compound & symmetry & case & method & remark & result & experimental value \\
\hline
LiAgIn2Se4 & I-4 & +2% biaxial strain parallel to (100), zero out-of-plane strain & r²SCAN & - & hole mass (harmonic mean over directions) 0.395 m_e; energy relative to the unstrained cell 5.756 meV/atom; mean in-plane stress, positive in tension 1.619 GPa & - \\
Zn5In2S8 & I-4m2 & - & r²SCAN & - & mean electron effective mass 0.20 electron masses & - \\
Ti3SiB & Cmcm & at a pressure of 4 GPa & r²SCAN & - & lattice constant a 3.336 Å; lattice constant b 9.899 Å; lattice constant c 8.366 Å; density 4.388 g/cm³; mean distance to the nearest neighbour 2.260 Å; shortest distance from B to its first shell of neighbours 2.161 Å & - \\
Hg2Zn3Te5 & I-4m2 & (001)-plane biaxial strain: +1.5% & rev-vdW-DF2 & doubtful: the gap is so narrow that the bands may be crossed or inverted & theoretical band gap 0.0 eV & - \\
YCu2O4 & I41/a & (001)-plane biaxial strain: +3% & vdW-DF2 & - & theoretical band gap 0.0 eV & - \\
gadolinium oxychloride (GdOCl) & P4/nmm & uniaxially strained by +1.5% along [001] & PBEsol & - & net magnetic moment 2.3 μB per atom & - \\
Mn2Ni5Si & Pbam & - & PBEsol & - & formation energy -0.3 eV per atom & - \\
BaAu & Pnma & uniaxially strained by -0.75% along [010] & r2SCAN-L & - & theoretical band gap 0.0 eV & - \\
BaZnCdGa2 & Imm2 & - & LDA & - & theoretical band gap 0.0 eV & - \\
silver thiogallate (AgGaS2) & R-3m & [11-20], [1-100] shear strain component = +2.25% & PBEsol & - & theoretical band gap 0.7 eV & unstrained AgGaS2 (I-42d): band gap 2.7 eV (300 K, thermal gap) \\
nickel(II) oxide (NiO) & I4/mmm & parallel spins & MS-PBEl & - & largest spin moment on one atom 1.702 μB & NiO (Fm-3m): ordered moment 1.81 μB (single crystal, for Ni, spin moment gS, neutron diffraction) \\
NiWSe4 & P2/c & uniaxially strained by +0.75% along [100] & LDA & - & density of states within about 0.4 eV of the Fermi level 0.668 states/eV per atom & - \\
Ga2Si4O11 & P-1 & - & HSE06+D3 & - & mean electron effective mass 0.50 electron masses & - \\
Hf4InC2As & P-6m2 & - & r²SCAN & - & volume 17 Å³ per atom & - \\
FeCo2Rh & C2/m & - & PBEsol & - & formation energy 0.1 eV per atom & - \\
Ge3SSe3Te2 & P3m1 & - & r2SCAN+D3(BJ) & - & density 5.697 g/cm³; mean distance to the nearest neighbour 2.591 Å; lattice constant a 3.619 Å; lattice constant c 19.07 Å; mean distance from the Ge site to its 6 nearest neighbours 2.622 Å & - \\
Sr2AgTl & P21/m & at the lattice parameters of Sr2AgAl & HSE06 & - & density of states within about 0.2 eV of the Fermi level 0.459 states/eV per atom & - \\
Ta3AgAu & Cm & - & PET-OMAD-S (machine-learned potential) & - & formation energy 0.0 eV per atom & - \\
C8H18N4O6 & P21/c & at 2 GPa & N12 & doubtful: the result may have an error that comes from the set-up or the analysis & mean electron effective mass 6.55 electron masses & - \\
cinnabar (mercuric sulfide) & - & - & PBEsol+D3(BJ) & - & theoretical band gap 1.6 eV & band gap 2.1 eV (cinnabar (alpha), direct) \\
YSiGe & P-6m2 & 33% unlike-species pairs, P-6m2 ordering & r²SCAN & doubtful & density of states within about 0.4 eV of the Fermi level 0.508 states/eV per atom & - \\
InS & Pnnm & +2.25% shear strain between [010] and [100] & r2SCANh & - & onset of strong absorption (10 per μm) 2.810 eV; reflectance at 589 nm 24.89 %; refractive index at 589 nm 2.991; extinction coefficient at 589 nm 0.000; refractive index at 193 nm 2.009; extinction coefficient at 193 nm 2.034 & - \\
NbCo3Si5 & I-4m2 & - & PBEsol & - & volume 13 Å³ per atom & - \\
CuAlSiTe4 & I-4 & - & HSE06 & - & theoretical band gap 1.8 eV & - \\
KLi2LaI6 & R3 & - & PBEsol & doubtful & hole mass (harmonic mean over directions) 1.021 m_e & - \\
ZnAc2O4 & I4/mmm & (001)-plane biaxial strain: -0.5% & r²SCAN & - & volume 15 Å³ per atom & - \\
HfPdCo & I4mm & - & PBEsol & - & elastic constant C12 167.6 GPa; elastic constant C13 138.9 GPa; elastic constant C33 253.7 GPa; elastic constant C44 58.79 GPa; largest spin moment on one atom 0.988 μB; Poisson's ratio (Hill average) 0.374 & - \\
Pb4MgSeTe4 & I4/mmm & - & SCAN+rVV10 & - & mean electron effective mass 0.17 electron masses & - \\
LaYSiN2O2 & P3m1 & - & LDA & - & mean electron effective mass 0.41 electron masses & - \\
TiMnAs & P-62m & parallel spins & LDA & doubtful: the average over energy may be far from the value at the Fermi level itself, and can even change the other way & density of states within about 0.2 eV of the Fermi level 0.726 states/eV per atom & - \\
SrRu2O6 & P-31m & (11-20)-plane biaxial strain: +1.5% & PET-OMAD-S+D3(BJ) (machine-learned potential) & - & volume 13 Å³ per atom & - \\
Cr3Hf4 & I4/mmm & - & PBEsol & - & net magnetic moment 0.2 μB per atom & - \\